{"formula": "AlH3(N(CH3)3) adsorbed on Al-terminated θ-CuAl2(001) precovered with 1.1 hfac per nm²", "case": "1.83 nm² cell, hfac: hexafluoroacetylacetonate", "xc": "r2SCAN+rVV10//rev-vdW-DF2", "remark": "the same calculation in rev-vdW-DF2 missed its lab check on clean surfaces; the clean surface's cell may differ in width", "adsorption energy relative to that on the clean surface (positive = destabilized) [eV]": -0.19}
{"formula": "SiH₂Cl₂* on TaSi₂(101̄2) (Si-terminated) with 9.2 Cl per nm² pre-adsorbed", "case": "slab area 1.53 × 10⁻¹⁴ cm² per cell", "xc": "r2SCAN+rVV10//rev-vdW-DF2", "remark": "the same calculation in rev-vdW-DF2 missed its lab check on clean surfaces; the surface itself rearranges; the layer rearranges into a lower form than its reference; it may split as it lands; an adsorbed state may be short-lived; may include a further rebuilding of the surface; the layer is metastable; it binds differently on the clean surface", "adsorption energy relative to that on the clean surface (positive = destabilized) [eV]": 0.59}
{"formula": "CH3CH2OH adsorbed on Mo(110) precovered with 1.7 PhEt per nm²", "case": "1.75 nm² cell, PhEt: ethylbenzene", "xc": "r2SCAN+rVV10//rev-vdW-DF2", "remark": "the same calculation in rev-vdW-DF2 missed its lab check on clean surfaces; the search may have missed a lower arrangement of the layer; the clean surface's cell may differ in width", "adsorption energy relative to that on the clean surface (positive = destabilized) [eV]": 0.26}
{"formula": "H₂O adsorbed on the (111) surface of iridium precovered with 1.9 hfac per nm²", "case": "1.61 nm² cell, hfac: hexafluoroacetylacetonate", "xc": "RPBE//rev-vdW-DF2", "remark": "the same calculation in rev-vdW-DF2 missed its lab check on clean surfaces; the layer rearranges into a higher form than its reference, and a lower one may exist; the clean surface's cell may differ in width", "adsorption energy relative to that on the clean surface (positive = destabilized) [eV]": 0.20}
{"formula": "H2O adsorbed on Ru(0001) precovered with 3.1 Me-amd per nm²", "case": "1.59 nm² cell, Me-amd: N,N'-dimethylacetamidinate", "xc": "optB88-vdW//rev-vdW-DF2", "remark": "the same calculation in rev-vdW-DF2 missed its lab check on clean surfaces; the clean surface's cell may differ in width", "adsorption energy relative to that on the clean surface (positive = destabilized) [eV]": 0.11}
{"formula": "PtF₆ adsorbed on Si-terminated PtSi(011) (b < a < c) precovered with 5.7 Cl nm⁻²", "case": "slab area 1.58 × 10⁻¹⁴ cm² per cell", "xc": "optB88-vdW//rev-vdW-DF2", "remark": "the same calculation in rev-vdW-DF2 missed its lab check on clean surfaces; the surface itself rearranges; the layer rearranges into a higher form than its reference, and a lower one may exist; an adsorbed state may be short-lived; it may split as it lands", "adsorption energy relative to that on the clean surface (positive = destabilized) [eV]": 2.04}
{"formula": "Ni(iPr-dad)2 adsorbed on Ni/Si-terminated NiSi(111) precovered with 3.9 CH3 per nm²", "case": "1.54 nm² cell, iPr-dad: 1,4-diisopropyl-1,4-diazabutadiene", "xc": "r2SCAN+rVV10//rev-vdW-DF2", "remark": "the same calculation in rev-vdW-DF2 missed its lab check on clean surfaces; it binds differently on the clean surface", "adsorption energy relative to that on the clean surface (positive = destabilized) [eV]": 1.15}
{"formula": "SiH₂I₂ adsorbate on the CoSi(100) slab with mixed Co–Si termination and a pre-existing adlayer of 3.4 CO units per nm²", "case": "slab area 1.17 × 10⁻¹⁴ cm² per cell", "xc": "optB88-vdW//rev-vdW-DF2", "remark": "the same calculation in rev-vdW-DF2 missed its lab check on clean surfaces; an adsorbed state may be short-lived; an adsorbate has partly split; it may split as it lands", "adsorption energy relative to that on the clean surface (positive = destabilized) [eV]": 0.05}
{"formula": "Co(CO)₂ adsorbed on the mixed aluminum/cobalt-terminated (110) face of CoAl already carrying 13.2 aluminum adatoms per square nanometer", "case": "slab area 0.91 × 10⁻¹⁴ cm² per cell", "xc": "optB88-vdW//rev-vdW-DF2", "remark": "the same calculation in rev-vdW-DF2 missed its lab check on clean surfaces; a ligand is bound by another atom than usual", "adsorption energy relative to that on the clean surface (positive = destabilized) [eV]": -0.79}
{"formula": "Rh(CH₂CHCH₂)₃* on CH₂CHCH₂-precovered Rh(111), 3.2 CH₂CHCH₂ nm⁻²", "case": "slab area 1.57 × 10⁻¹⁴ cm² per cell", "xc": "RPBE//rev-vdW-DF2", "remark": "the same calculation in rev-vdW-DF2 missed its lab check on clean surfaces; it may split as it lands; it binds differently on the clean surface", "adsorption energy relative to that on the clean surface (positive = destabilized) [eV]": -0.17}
{"formula": "SiH3 adsorbed on Si-terminated tetragonal WSi2(112) precovered with 12.9 O per nm²", "case": "1.24 nm² cell", "xc": "rev-vdW-DF2", "remark": "this method missed its lab check on clean surfaces; the surface itself rearranges; an adsorbed state may be short-lived; may include a further rebuilding of the surface", "adsorption energy relative to that on the clean surface (positive = destabilized) [eV]": 0.62}
{"formula": "AlH(CH3) adsorbed on Al/Sc-terminated Al3Sc(111) precovered with 2.5 Me-amd per nm²", "case": "2.03 nm² cell, Me-amd: N,N'-dimethylacetamidinate", "xc": "r2SCAN+rVV10//rev-vdW-DF2", "remark": "the same calculation in rev-vdW-DF2 missed its lab check on clean surfaces; an adsorbed state may be short-lived; the clean surface's cell may differ in width", "adsorption energy relative to that on the clean surface (positive = destabilized) [eV]": 0.13}